Computed values

1. tetradymite-type Bi2Te2Se in R-3m: rev-vdW-DF2 total magnetic moment per atom 0.00 μB per atom
2. Ta2GeSiAs2 in P-4m2: r2SCAN total magnetic moment per atom 0.00 μB per atom
3. Sc2Au3Sb3 in Imm2: HSEsol total magnetic moment per atom 0.00 μB per atom
4. Ba3Al6Si2O16 in C2: r2SCAN total magnetic moment per atom 0.00 μB per atom
5. Mg6(NO3)(OH)7F4 in P2_1: r²SCAN+rVV10 total magnetic moment per atom 0.00 μB per atom
6. TeSe in P3_121: r²SCANh total magnetic moment per atom 0.00 μB per atom
7. MgZn4InAlO8 in P2/m: r2SCAN total magnetic moment per atom 0.00 μB per atom
8. ScV4C4H in I4/m: r2SCAN total magnetic moment per atom 0.00 μB per atom
9. MgZnO2 in P-4m2: HSEsol total magnetic moment per atom 0.00 μB per atom
10. Ca2AuP in P2_1/m: HSE06 total magnetic moment per atom 0.00 μB per atom
11. Lu2HfO5 in Cmcm: r2SCAN total magnetic moment per atom 0.00 μB per atom
12. BaSr2Hf6N9 in P-3m1: r2SCAN total magnetic moment per atom 0.00 μB per atom